DFT results

r²SCAN run on Ni₁₂CoFe₃ (P4/mmm) finished: crystallographic density Dx = 8.930 g cm⁻³, mean NN distance = 2.479 Å, unit-cell edge length a = 3.512 Å, unit-cell parameter c = 14.03 Å, ⟨d⟩ from the Fe site to its 12 NNs = 2.483 Å
PET-MAD-S 1.6 (machine-learned potential) run on ScInS₂ (P2) finished: volume per atom = 23.1 Å^3/atom
PET-OMat-S (machine-learned potential) run on Fe₆NbGe₄Si₂ (P6/mmm) finished: bulk modulus = 144 GPa
HSE run on SnCr₂NiO₆ (R3) finished: calculated Eg = 4.21 eV